Zn2Hg2CdS5 (R3m, #160) | r²SCAN | enthalpy of formation -0.6 eV atom⁻¹
Bi2Sr2Se7 (Imma, #74) | SevenNet-0 (machine-learned potential) | enthalpy of formation -0.8 eV atom⁻¹